Calculated properties

- silicon [Fd-3m], vanadium on the silicon site at the undissociated screw dislocation, Burgers vector 1/2⟨110⟩, line along ⟨110⟩, core structure: glide set, reconstructed with a double period, one defect per 15.4 Å of line: DFT (r2SCAN) distance from V to its nearest atom (in the bulk, charge -1) 2.43 Å, Löwdin charge of V (in the bulk, charge -1) 0.72 e, Hirshfeld moment of V (in the bulk, charge -1) 1.90 μB